DFT results

crystal  symmetry  case  expt.  method  remark  μ_h,⊥ (⊥ to strained plane, T = 300 K) [cm² V⁻¹ s⁻¹]
wurtzite BeTe  -  -1.2% biaxial strain in the (0001) plane  unstrained BeTe (zincblende, F-43m): hole mobility = 20 cm²/(V s) (298 K)  PBEsol on HSE06 bands+SOC  -  458.0
trigonal AlGaAs2  P3m1  +1.5% biaxial strain in the (0001) plane  -  PBEsol on HSE06 bands+SOC  doubtful  189.2
monoclinic GeSi3C3Sn  Cm  -0.5% biaxial strain in the (010) plane  -  PBEsol on HSE06 bands+SOC  doubtful  55.34